DFT results

[SCAN] rhombohedral yttrium orthoaluminate [R32], uniaxial [0001] strain of -3%, laterally clamped: energy relative to the unstrained cell = 7.940 meV/atom, uniaxial stress, positive in tension = -7.527 GPa
[DFT (LDA)] monoclinic Ge3Si7 [Cm], shear strain of +3% between the [001] and [010] directions: energy relative to the unstrained cell = 3.139 meV/atom, shear stress = 1.645 GPa
[PET-MAD-S 1.6 (machine-learned potential)] titanium nitride, +1.6% isotropic strain within the (111) plane: energy relative to the unstrained cell = 6.459 meV/atom, mean in-plane stress, positive in tension = 6.717 GPa
[PET-OMat-S (machine-learned potential)] orthorhombic Hf2ZrNbO8 [Amm2], shear strain of +3% between the [001] and [010] directions: energy relative to the unstrained cell = 0.795 meV/atom, shear stress = 0.656 GPa
[PBEsol+U] cubic perovskite strontium titanate, [001] axis strained uniaxially by +0.5%: energy relative to the unstrained cell = 0.245 meV/atom, uniaxial stress, positive in tension = 1.541 GPa
[SevenNet-l3i5 (machine-learned potential)] K4CdP2 [R-3m], -0.8% uniaxial strain along [11-20]: energy relative to the unstrained cell = 0.172 meV/atom, uniaxial stress, positive in tension = -0.189 GPa
[rigid-ion Morse (force field)] tetragonal MgZn4O5 [I-4m2], [001] axis strained uniaxially by -0.75%: energy relative to the unstrained cell = 0.083 meV/atom, uniaxial stress, positive in tension = -0.295 GPa
[DFT-r2SCAN] orthorhombic GeSiO4 [Cmmm], +1.6% isotropic strain within the (001) plane: energy relative to the unstrained cell = 5.780 meV/atom, mean in-plane stress, positive in tension = 7.291 GPa
[rigid-ion Morse (force field)] rhombohedral scandium oxide [R3m], [1-100] axis strained uniaxially by -0.5%: energy relative to the unstrained cell = 0.098 meV/atom, uniaxial stress, positive in tension = -0.503 GPa
[MACE-MPA-0 (machine-learned potential)] orthorhombic Tl2Ga2SeTe3 [Fmm2], [100] axis strained uniaxially by +1.5%: energy relative to the unstrained cell = 1.324 meV/atom, uniaxial stress, positive in tension = 0.913 GPa
[DFT (LDA)] rutile (titanium dioxide), +0.75% isotropic strain within the (001) plane: energy relative to the unstrained cell = 1.291 meV/atom, mean in-plane stress, positive in tension = 2.972 GPa
[PET-OMAD-S (machine-learned potential)] orthorhombic Ba2BiTaO6 [Pmm2], +3% isotropic strain within the (001) plane: energy relative to the unstrained cell = 5.419 meV/atom, mean in-plane stress, positive in tension = 1.461 GPa
[PET-OMAD-S (machine-learned potential)] trigonal MgCdSSe [P3m1], -2.4% isotropic strain within the (10-10) plane: energy relative to the unstrained cell = 6.061 meV/atom, mean in-plane stress, positive in tension = -1.612 GPa
[DFT (LDA)] InGaPAs [R3m], +1.5% biaxial strain in the (0001) plane, other dimensions held: energy relative to the unstrained cell = 5.041 meV/atom, mean in-plane stress, positive in tension = 2.307 GPa
[PET-OMAD-S (machine-learned potential)] cubic thallium hexafluorosilicate [Fm-3m], -2% isotropic strain within the (111) plane: energy relative to the unstrained cell = 1.240 meV/atom, mean in-plane stress, positive in tension = -0.603 GPa
[DFT (LDA)] tetragonal Cu2InAlTe4 [I-4], [110] axis strained uniaxially by +1.2% (remark: doubtful: it includes the strain energy of another functional's geometry): energy relative to the unstrained cell = 2.005 meV/atom
[DFT-PBEsol] orthorhombic Ca2AgSn [Amm2], [001] axis strained uniaxially by -2.4% (remark: doubtful): energy relative to the unstrained cell = 3.004 meV/atom
[SevenNet-l3i5 (machine-learned potential)] Hf3ZrO8 [Pmm2], +3% uniaxial strain along [010]: energy relative to the unstrained cell = 6.042 meV/atom, uniaxial stress, positive in tension = 5.646 GPa
[MACE-MPA-0 (machine-learned potential)] gallium antimonide, [111] axis strained uniaxially by +1%: energy relative to the unstrained cell = 0.800 meV/atom, uniaxial stress, positive in tension = 0.861 GPa
[PET-OMat-S (machine-learned potential)] tetragonal Co2NiAl [I4/mmm], shear strain of +2.25% between the [100] and [001] directions: energy relative to the unstrained cell = 2.200 meV/atom, shear stress = 2.752 GPa
[MACE-MPA-0 (machine-learned potential)] monoclinic Zr2VN3 [C2/m], +2% (001) biaxial strain, out-of-plane dimension fixed: energy relative to the unstrained cell = 14.81 meV/atom, mean in-plane stress, positive in tension = 9.832 GPa
[DFT-PBE] tetragonal barium titanate [I4/m], +1% isotropic strain within the (001) plane: energy relative to the unstrained cell = 0.673 meV/atom, mean in-plane stress, positive in tension = 0.892 GPa
[DFT-PBE] tetragonal MoGeSi [I4mm], +3% (001) biaxial strain, out-of-plane dimension fixed: energy relative to the unstrained cell = 33.06 meV/atom, mean in-plane stress, positive in tension = 11.54 GPa
[GFN1-xTB (tight binding)] SnBi4Te7 [P-3m1], +0.75% biaxial strain in the (0001) plane: energy relative to the unstrained cell = 0.550 meV/atom, mean in-plane stress, positive in tension = 0.395 GPa